Q: What does MACE-MPA-0 (machine-learned potential) give for MgLaScO4 (Aem2, orthorhombic) (remark: without LO-TO splitting)?
A: The top zone-centre optical mode is 598 cm-1.